Computed values

According to r²SCAN with HSE06 band edges, La at the Si position (LaSi) in alpha-trisilicon tetranitride (6c Wyckoff site, 4-fold coordinated by nitrogen at 1.74 Å on average, optimal growth conditions for incorporation, lanthanum and silicon chemical potentials of -3.27 and -1.6 eV relative to the pure elements) (remark: not converged with the cell's size; not checked against measurements) has a defect formation energy of the +2 charge state for E_F at the valence band edge of 4.40 eV, a defect formation energy of the -1 charge state for E_F at the valence band edge of 7.59 eV and a formation energy (E_F = E_g/2) of 4.53 eV.
According to r²SCAN with HSE06 band edges, Sc at the Hf position (ScHf) in ordered Hf₀.₅Zr₀.₅O₂ in Cmmm (dopant-favourable growth limit, (Δμ_Sc, Δμ_Hf) = (-8.01, -9.21) eV with respect to the elements) (remark: the host itself is unstable; the chemical potentials are unsure; not checked against measurements) has a defect formation energy of the +1 charge state for E_F at the valence band edge of 1.72 eV, a defect formation energy of the -1 charge state for E_F at the valence band edge of 2.29 eV and a formation energy (E_F = E_g/2) of -0.36 eV.
At the hybrid DFT (HSE06) level, a F interstitial (Fᵢ) in silicon carbodiimide nitride in Aea2 (chemical potentials referenced to the elemental phases) (remark: a lower state may be missing; the guest may have taken a host atom's site; not checked against measurements) shows a defect formation energy of the 0 charge state for E_F at the valence band edge of -0.66 eV.
At the r²SCAN with HSE06 band edges level, S on P's site in zinc-blende GaP in F-43m (in the growth that favours it most, with chemical potentials relative to the elements of -1.55 eV for S and -1.05 eV for P) (remark: not checked against measurements) shows a defect formation energy of the +1 charge state for E_F at the valence band edge of -0.63 eV, a defect formation energy of the 0 charge state for E_F at the valence band edge of 1.62 eV, a defect formation energy of the -1 charge state for E_F at the valence band edge of 3.91 eV and a formation energy (E_F = E_g/2) of 0.50 eV.
At the r²SCAN with HSE06 band edges level, a N interstitial (Nᵢ) in cubic yttrium sesquioxide in Ia3̄ (under the most favourable growth conditions for the dopant, Δμ_N = -1.03 eV relative to the elemental phase) (remark: a lower state may be missing; not checked against measurements) shows a defect formation energy of the +3 charge state for E_F at the valence band edge of 0.36 eV, a defect formation energy of the +2 charge state for E_F at the valence band edge of 1.09 eV, a defect formation energy of the +1 charge state for E_F at the valence band edge of 2.94 eV, a defect formation energy of the 0 charge state for E_F at the valence band edge of 4.83 eV, a defect formation energy of the -1 charge state for E_F at the valence band edge of 7.76 eV and a defect formation energy of the -2 charge state for E_F at the valence band edge of 11.41 eV.
According to r²SCAN+rVV10 with HSE06 band edges, Be at the Sn position (BeSn) in α-tin(II) oxide in P4/nmm (dopant-favourable growth limit, (Δμ_Be, Δμ_Sn) = (-3.11, 0) eV with respect to the elements) (remark: an unsure finite-size correction; not checked against measurements) has a defect formation energy of the 0 charge state for E_F at the valence band edge of 1.97 eV and a formation energy (E_F = E_g/2) of 1.97 eV.
At the r²SCAN+rVV10 with HSE06 band edges level, a Pd interstitial (Pdᵢ) in tungstenite (tungsten(IV) sulfide) in P6₃/mmc (under the most favourable growth conditions for the dopant, Δμ_Pd = -0.04 eV relative to the elemental phase) (remark: a lower state may be missing; the defect may not keep this charge in a larger cell; not checked against measurements) shows a defect formation energy of the +2 charge state for E_F at the valence band edge of 1.94 eV and a defect formation energy of the +1 charge state for E_F at the valence band edge of 1.65 eV.
At the r²SCAN with HSE06 band edges level, H at the O position (HO) in ceria (ceric oxide) (dopant-favourable growth limit, (Δμ_H, Δμ_O) = (-0.71, -3.28) eV with respect to the elements) (remark: not checked against measurements) shows a defect formation energy of the +3 charge state for E_F at the valence band edge of -6.68 eV, a defect formation energy of the +1 charge state for E_F at the valence band edge of -1.94 eV and a formation energy (E_F = E_g/2) of -1.24 eV.
At the r²SCAN with HSE06 band edges level, F on P's site in zinc-blende BP in F-43m (in the growth that favours it most, with chemical potentials relative to the elements of -3.91 eV for F and -0.7 eV for P) (remark: not checked against measurements) shows a defect formation energy of the +1 charge state for E_F at the valence band edge of 4.18 eV, a defect formation energy of the 0 charge state for E_F at the valence band edge of 5.02 eV, a defect formation energy of the -1 charge state for E_F at the valence band edge of 6.75 eV and a formation energy (E_F = E_g/2) of 5.02 eV.
At the r²SCAN with HSE06 band edges level, Mg at the Zn position (MgZn) in IGZO in R3m (dopant-favourable growth limit, (Δμ_Mg, Δμ_Zn) = (-2.87, -0.21) eV with respect to the elements) (remark: not checked against measurements) shows a defect formation energy of the 0 charge state for E_F at the valence band edge of 0.05 eV and a formation energy (E_F = E_g/2) of 0.05 eV.
According to r²SCAN+rVV10 with HSE06 band edges, Si at the Sb position (SiSb) in cubic gallium(III) antimonide (dopant-favourable growth limit, (Δμ_Si, Δμ_Sb) = (0, -0.42) eV with respect to the elements) (remark: an unsure finite-size correction; not checked against measurements) has a defect formation energy of the -1 charge state for E_F at the valence band edge of 0.54 eV and a formation energy (E_F = E_g/2) of 0.10 eV.
At the r²SCAN with HSE06 band edges level, Ge at the Be position (GeBe) in wurtzite beryllium monoxide in P6₃mc (dopant-favourable growth limit, (Δμ_Ge, Δμ_Be) = (0, -3.18) eV with respect to the elements) (remark: not converged with the cell's size; an unsure finite-size correction; not checked against measurements) shows a defect formation energy of the -4 charge state for E_F at the valence band edge of 37.60 eV.
According to r²SCAN with HSE06 band edges, Co on Al's site in alpha-AlF3 in R-3c (in the growth that favours it most, with chemical potentials relative to the elements of -3.39 eV for Co and -10.3 eV for Al) (remark: an unsure finite-size correction; not checked against measurements) has a defect formation energy of the -2 charge state for E_F at the valence band edge of 16.34 eV.
According to r²SCAN+rVV10 with HSE06 band edges, F at the S position (FS) in 2H-moly disulfide in P6₃/mmc (dopant-favourable growth limit, (Δμ_F, Δμ_S) = (-3.49, -1.49) eV with respect to the elements) (remark: not checked against measurements) has a defect formation energy of the +1 charge state for E_F at the valence band edge of 0.69 eV, a defect formation energy of the 0 charge state for E_F at the valence band edge of 1.43 eV, a defect formation energy of the -1 charge state for E_F at the valence band edge of 2.81 eV and a formation energy (E_F = E_g/2) of 1.43 eV.
At the r²SCAN with HSE06 band edges + a hydrogenic model with r²SCAN's band mass level, Er on Cd's site in zinc-blende CdS in F-43m (in the growth that favours it most, with chemical potentials relative to the elements of -3.51 eV for Er and 0 eV for Cd) (remark: the guest's 4f shell is frozen; not checked against measurements) shows a defect formation energy of the 0 charge state for E_F at the valence band edge of 1.15 eV.
At the r²SCAN with HSE06 band edges level, a Ru interstitial (Ruᵢ) in cubic diindium trioxide (under the most favourable growth conditions for the dopant, Δμ_Ru = 0 eV relative to the elemental phase) (remark: a lower state may be missing; an unsure finite-size correction; not checked against measurements) shows a defect formation energy of the +5 charge state for E_F at the valence band edge of -3.97 eV, a defect formation energy of the +4 charge state for E_F at the valence band edge of -3.66 eV, a defect formation energy of the +3 charge state for E_F at the valence band edge of -2.73 eV and a formation energy (E_F = E_g/2) of 1.18 eV.
According to r²SCAN with HSE06 band edges, interstitial O in 3C-SiC in F-43m (in the growth that favours it most, with chemical potentials relative to the elements of -4.24 eV for O) (remark: a lower state may be missing; not checked against measurements) has a defect formation energy of the 0 charge state for E_F at the valence band edge of 5.52 eV, a defect formation energy of the -2 charge state for E_F at the valence band edge of 10.47 eV and a formation energy (E_F = E_g/2) of 5.52 eV.
According to r²SCAN+rVV10 with HSE06 band edges + a hydrogenic model with r²SCAN's band mass, Y at the Ge position (YGe) in alpha-germanium(II) selenide (dopant-favourable growth limit, (Δμ_Y, Δμ_Ge) = (-4.82, 0) eV with respect to the elements) (remark: not converged with the cell's size; not checked against measurements) has a defect formation energy of the 0 charge state for E_F at the valence band edge of 1.74 eV.
According to r²SCAN with HSE06 band edges, Nb at the Ta position (NbTa) in anosovite-type tritantalum pentanitride (8f Wyckoff site, 6 N neighbours at a mean 2.09 Å, Δμ_Nb = -1.68 eV, Δμ_Ta = -1.68 eV) (remark: a lower state may be missing; not checked against measurements) has a defect formation energy of the 0 charge state for E_F at the valence band edge of 0.53 eV and a formation energy (E_F = E_g/2) of 0.53 eV.
According to r²SCAN with HSE06 band edges, interstitial Mn in wurtzite GaN in P63mc (in the growth that favours it most, with chemical potentials relative to the elements of -0.39 eV for Mn) (remark: a lower state may be missing; an unsure finite-size correction; not checked against measurements) has a defect formation energy of the +3 charge state for E_F at the valence band edge of 0.86 eV.
At the r²SCAN with HSE06 band edges level, W at the Sn position (WSn) in tetragonal rutile tin(IV) oxide (dopant-favourable growth limit, (Δμ_W, Δμ_Sn) = (-0.93, 0) eV with respect to the elements) (remark: not checked against measurements) shows a defect formation energy of the +2 charge state for E_F at the valence band edge of -4.79 eV and a formation energy (E_F = E_g/2) of -1.94 eV.
At the r²SCAN with HSE06 band edges level, B at the Hf position (BHf) in m-hafnium(IV) oxide (dopant-favourable growth limit, (Δμ_B, Δμ_Hf) = (-4.8, -9.21) eV with respect to the elements) (remark: not checked against measurements) shows a defect formation energy of the +3 charge state for E_F at the valence band edge of 1.07 eV, a defect formation energy of the +2 charge state for E_F at the valence band edge of 1.92 eV, a defect formation energy of the +1 charge state for E_F at the valence band edge of 2.75 eV, a defect formation energy of the -1 charge state for E_F at the valence band edge of 4.04 eV and a formation energy (E_F = E_g/2) of 1.20 eV.
According to r²SCAN with HSE06 band edges + a polaron self-interaction correction, a F interstitial (Fᵢ) in wurtzite zinc monoxide (under the most favourable growth conditions for the dopant, Δμ_F = -2.81 eV relative to the elemental phase) (remark: a lower state may be missing; not checked against measurements) has a defect formation energy of the 0 charge state for E_F at the valence band edge of 2.99 eV.
According to r²SCAN with HSE06 band edges, Mn at the Si position (MnSi) in zinc-blende Ge₀.₅Si₀.₅ (dopant-favourable growth limit, (Δμ_Mn, Δμ_Si) = (-0.83, 0) eV with respect to the elements) (remark: not checked against measurements) has a defect formation energy of the 0 charge state for E_F at the valence band edge of 2.25 eV, a defect formation energy of the -1 charge state for E_F at the valence band edge of 2.82 eV, a defect formation energy of the -2 charge state for E_F at the valence band edge of 3.82 eV and a formation energy (E_F = E_g/2) of 2.25 eV.
According to r²SCAN with HSE06 band edges, interstitial H in α-Ga2O3 in R-3c (in the growth that favours it most, with chemical potentials relative to the elements of -0.71 eV for H) (remark: not checked against measurements) has a defect formation energy of the +1 charge state for E_F at the valence band edge of -1.82 eV, a defect formation energy of the -1 charge state for E_F at the valence band edge of 7.79 eV and a formation energy (E_F = E_g/2) of 0.50 eV.
At the r²SCAN with HSE06 band edges level, Mo at the Si position (MoSi) in sinoite (disilicon dinitride oxide) (dopant-favourable growth limit, (Δμ_Mo, Δμ_Si) = (0, -1.53) eV with respect to the elements) (remark: an unsure finite-size correction; not checked against measurements) shows a defect formation energy of the -3 charge state for E_F at the valence band edge of 19.25 eV and a defect formation energy of the -4 charge state for E_F at the valence band edge of 26.37 eV.
According to r²SCAN with HSE06 band edges, a Ni interstitial (Niᵢ) in calcium difluoride in Fm3̄m (under the most favourable growth conditions for the dopant, Δμ_Ni = 0 eV relative to the elemental phase) (remark: a lower state may be missing; the guest may have taken a host atom's site; not checked against measurements) has a defect formation energy of the -1 charge state for E_F at the valence band edge of 13.65 eV.
According to r²SCAN with HSE06 band edges, Al on Zr's site in Pb2ZrTiO6 in R3m (in the growth that favours it most, with chemical potentials relative to the elements of -6.62 eV for Al and -9.04 eV for Zr) (remark: not checked against measurements) has a defect formation energy of the +1 charge state for E_F at the valence band edge of 1.27 eV, a defect formation energy of the -1 charge state for E_F at the valence band edge of 1.86 eV and a formation energy (E_F = E_g/2) of -0.08 eV.
According to r²SCAN+rVV10 with HSE06 band edges, S on Se's site in gamma-InSe in R3m (on the 3a site with 3 In neighbours at a mean 2.65 Å, in the growth that favours it most, with chemical potentials relative to the elements of -1.41 eV for S and -1.31 eV for Se) (remark: not checked against measurements) has a defect formation energy of the 0 charge state for E_F at the valence band edge of 0.05 eV and a formation energy (E_F = E_g/2) of 0.05 eV.
According to r²SCAN with HSE06 band edges + a hydrogenic model with r²SCAN's band mass, P at the In position (PIn) in wurtzite indium mononitride in P6₃mc (Δμ_P = -1.29 eV, Δμ_In = 0 eV, relative to the elemental phases) (remark: an unsure finite-size correction; not checked against measurements) has a defect formation energy of the +1 charge state for E_F at the valence band edge of -1.51 eV and a defect formation energy of the 0 charge state for E_F at the valence band edge of -0.84 eV.
According to r²SCAN with HSE06 band edges, a Cr interstitial (Crᵢ) in rock-salt magnesium monoxide (under the most favourable growth conditions for the dopant, Δμ_Cr = 0 eV relative to the elemental phase) (remark: a lower state may be missing; an unsure finite-size correction; not checked against measurements) has a defect formation energy of the +4 charge state for E_F at the valence band edge of -0.48 eV and a defect formation energy of the +3 charge state for E_F at the valence band edge of -1.19 eV.
According to r²SCAN+rVV10 with HSE06 band edges, a Cr interstitial (Crᵢ) in zinc-blende indium monoantimonide (under the most favourable growth conditions for the dopant, Δμ_Cr = 0 eV relative to the elemental phase) (remark: an unsure finite-size correction; a lower state may be missing; the defect may not keep this charge in a larger cell; not checked against measurements) has a defect formation energy of the +3 charge state for E_F at the valence band edge of 1.74 eV and a defect formation energy of the +2 charge state for E_F at the valence band edge of 1.09 eV.